First-principles data

Hf1 S1 Sn1 Te3 (Pm, no. 6), two-dimensional (2D) nanosheet, 2 layers thick / PBE+D3(BJ) / cleavage energy 0.4 J/m²